Simulation summary

[ZnF$_2$(OH)(H$_2$O)]− in water, tetrahedral, spin multiplicity 1 by B3LYP-D4/C-PCM with 12 explicit outer waters -> average zinc–fluorine bond length 1.950 Å, mean Zn–O(hydroxo) distance 1.931 Å, d$_{avg}$(Zn–OH₂) 2.031 Å, total number of HBs donated to the outer solvating waters 3, number of solute–outer water hydrogen bonds with the solute as acceptor 6